## NbN (space group Fm-3m, #225)
GGA-PBE results
remark: doubtful
density of states within about 0.4 eV of the Fermi level: 0.528 states/eV per atom

## Pb3S2Se (space group Immm, #71)
GGA-PBEsol results
theoretical band gap: 0.2 eV

## TaNbAsP (space group Cm, #8)
PET-OMat-S (machine-learned potential) results
shear modulus (Hill average): 100.4 GPa
Young's modulus (Hill average): 254.1 GPa
highest zone-centre vibration of the computed cell: 378.8 cm⁻¹
energy of mixing from TaNbP2 and TaNbAs2 in the Cm structure: 8.351 meV/atom
Poisson's ratio (Hill average): 0.266
longitudinal speed of sound in a polycrystal: 5.803 km/s

## orthorhombic Cd2SnO4, (010) face, slab thickness = 14.9 Å
GGA-PBEsol results
electron affinity: 5.4 eV

## HfSi2N4 (space group Cc, #9), O incorporated on the N sublattice (site 1 of 4), substitution level 1/16
GGA-PBE results
remark: doubtful
net spin moment of the cell: 0.165 μB
largest spin moment on one atom: 0.019 μB

## Hg2ZnTe3 (space group Cc)
Stillinger-Weber (force field) results
elastic Debye temperature: 155.6 K

## Cs6KRbBr4I4 (space group C2/m, #12)
GGA-PBEsol results
mean distance from Rb to its 6 nearest neighbours: 3.472 Å
mean distance from K to its 6 nearest neighbours: 3.407 Å

## baddeleyite-type NbNO (space group P2_1/c, #14), (010) face, slab thickness = 10.0 Å
r²SCAN results
electron affinity: 2.0 eV

## CoPtSi4 (space group R-3m, #166), (11-20) face, slab thickness = 3.9 Å
PET-OMat-S (machine-learned potential) results
surface energy: 1.3 J/m²

## NaN3 (space group C2/m), (100) surface, 11.8 Å film
optB86b-vdW results
remark: doubtful: it includes the strain energy of another functional's geometry
surface energy: 0.3 J/m²

## 3R-MoSe2 (space group R3m, #160), sheet, 1-layer-thick film
MACE-MPA-0+D3(BJ) (machine-learned potential) results
formation energy: -0.6 eV per atom

## ScZnAlO4 (space group R3m, #160), neutral Al vacancy, 28-atom simulation cell
r²SCAN results
net spin moment of the cell: 3 μB
largest spin moment on one atom: 0.338 μB